DFT results

r²SCAN+rVV10 run on C8H11Cl3CuN4O3 in P-1 finished: average net Bader charge per Cu atom = 1.03 e, average net Bader charge per C atom = 0.77 e, average net Bader charge per O atom = -1.24 e, average net Bader charge per N atom = -1.31 e, average net Bader charge per H atom = 0.34 e, average net Bader charge per Cl atom = -0.65 e
DFT (r2SCAN) run on Ca2Pt3GaSi4 in P-4m2 finished: average net Bader charge per Ca atom = 1.42 e, average net Bader charge per Pt atom = -1.88 e, average net Bader charge per Ga atom = 0.21 e, average net Bader charge per Si atom = 0.65 e